DFT results

| compound | symmetry | case | observed | functional | remark | result |
|---|---|---|---|---|---|---|
| Al2O3 | - | Cl migration by the interstitial mechanism, θ-phase, charge -1 | - | HSE06 | this method missed its lab check | migration barrier along [0 1 0] 0.46 eV |
| Pb2NaIO6 | No. 14 | (100) facet, top layer half a plane of Na, then O, from the bulk band edges | - | HSE06 | - | electron affinity χ 1.24 eV |
| AlScN2 | No. 26 | O-for-N substitution, site 2b at 0.5 0.36 0.1 | - | r2SCAN with HSE06 band edges | - | (0/+1) donor level above the valence band 3.50 eV; (0/+1) donor level below the conduction band 0.72 eV |
| Ca5P3H | No. 193 | (10-10) facet, top layer P, then Ca | - | r2SCAN | - | E_surf 0.99 J/m² |
| AgDy3GeS7 | No. 173 | vacancy on the S sublattice, site 6c at 0.1 0.58 0.65, in the growth that favours it most | - | r2SCAN with HSE06 band edges | further charges may be stable | ΔHf (EF = E_VBM + Eg/2) 1.18 eV |
| Al3Zr2 | No. 43 | (100) facet, top layer ZrAl, then Al | - | r2SCAN | - | E_surf 1.86 J/m² |
| CoNi8 | I4/mmm | (100) surface, ending in half a plane of CoNi2 over 3 Ni | - | r2SCAN | - | E_surf 2.63 J/m² |
| ZrInCuSe3 | No. 63 | native Se interstitial, in the growth that favours it most | - | r2SCAN with HSE06 band edges | further charges may be stable | formation energy at the VBM for charge state 0 2.35 eV; formation energy at the VBM for charge state -1 3.30 eV; formation energy at the VBM for charge state -2 3.90 eV |
| Mg0.733Ca0.267CN2 | R-3m | random alloy | - | r2SCAN | - | mean nearest-neighbour Mg–N distance 2.22 angstrom; mean nearest-neighbour Ca–N distance 2.40 angstrom |
| β-bismuth tetratitanate | - | - | Bi2Ti4O11 (C2/c): density = 6.1 g/cm³ (single crystal, pycnometric) | r2SCAN | - | convex hull distance ΔE_hull 0.0 meV/atom; E_coh 5.96 eV/atom; density 6.29 g/cm3; E_form (SOC) -2.695 eV/atom |
| anti-Ruddlesden-Popper Ca4Sb2O | - | C-for-Sb substitution | - | r2SCAN+rVV10 with HSE06 band edges | - | free-to-bound emission linewidth at room temperature (electron capture in charge state 0) 0.35 eV |
| C8H4O4Zn | No. 14 | - | - | r2SCAN+rVV10 | - | exfoliation energy 13.6 meV Å⁻²; exfoliation energy per atom 14 meV/atom; IE (monolayer) 6.11 eV; electron affinity of an isolated layer 2.19 eV |